Simulation summary

SevenNet-l3i5 (machine-learned potential) gives half-Heusler TaIrGe (+1.6% equibiaxial strain in (110)) an energy relative to the unstrained structure of 6.386 meV atom⁻¹ and an average in-plane stress (σxx + σyy)/2 (tensile > 0) of 3.486 GPa. LDA gives MgVO₃ (magnesium vanadium oxide) (Cmcm) (remark: doubtful: it includes the strain energy of another functional's geometry) an E_f of -2.82 eV/atom. GGA-PBEsol predicts that ordered ZnS₀.₅Te₀.₅ (R3m) has a lowest zone-center optical phonon frequency (negative if imaginary) of 51.49 1/cm, a direction-averaged lattice contribution to the thermal conductivity at room temperature of 9.926 W/m-K, a lattice contribution to the thermal conductivity normal to the c axis at room temperature of 10.30 W/m-K, a lattice thermal conductivity κL along c at room temperature of 9.180 W/m-K and an average lattice thermal conductivity of the isotopically pure crystal at room temperature of 10.35 W/m-K. HSE predicts that MoNi4 (R-3m) (remark: doubtful: the cell isn't fully relaxed) has a mean density of states in a window of roughly ±0.2 eV centred on EF of 0.528 states/eV per atom, a spin polarization near EF of -23.55 % and a largest single-site spin moment (m_max) of 0.982 μ_B. GGA-PBEsol gives La2GeMoO8 (I-4) a theoretical smallest direct gap of 2.708 eV. DD-r²SCANH gives Ga₃Al₂PAs₄ (R3m) a theoretical band gap of 2.05 eV. r²SCAN gives CsSbCl₆ (R-3) (+1.2% equibiaxial strain in (0001)) (remark: without LO-TO splitting) a highest Γ-point phonon frequency of 322 1/cm. r²SCAN gives Pt2Mo-type MoNi₂ a cell parameter a of 2.592 Å, a lattice parameter b of 3.641 Å, a c-axis lattice parameter of 7.637 Å, a ρ of 9.828 g cm⁻³ and a mean nearest-neighbour (NN) spacing of 2.524 Å. r²SCAN gives intermetallic SrIn₂Ag₃ (P6/mmm) a c-axis resistivity–mean free path product of 11.95 10⁻¹⁶ Ω m². GGA-PBEsol predicts that KN3 (P4/mmm) has a theoretical smallest direct gap of 3.550 eV. GGA-PBEsol predicts that Sc6SiGeC2 (Fm-3m) (remark: without LO-TO splitting) has a highest Γ-point phonon frequency of 581 1/cm. GGA-PBEsol gives ScZrIn (Cmcm) a volume per atom of 21.8 Å3/atom.